With scalar-relativistic Hartree-Fock, we obtain for a free pair of neutral silicon and barium atoms (spin treatment: unrestricted, state: lowest found) (remark: unlike r2SCAN's) a net unpaired electron count at an internuclear distance of 0.35 Å of 4, a net unpaired electron count at an internuclear distance of 0.6 Å of 4 and a net unpaired electron count at an internuclear distance of 2.4 Å of 4. Calculations on an isolated pair of neutral K and As atoms (lowest electronic state found, spin-unrestricted) with scalar-relativistic CCSD(T) (remark: unlike r2SCAN's) yield a net unpaired electron count at an internuclear distance of 0.8 Å of 0.00.